1. Ca2Nb2O7 (space group C2/m), Bi substituting for Ca, 1 in 6: DD-r2SCANH (remark: doubtful: the result may have an error that comes from the set-up or the analysis) maximum spin magnetic moment on a single atom 0.210 μB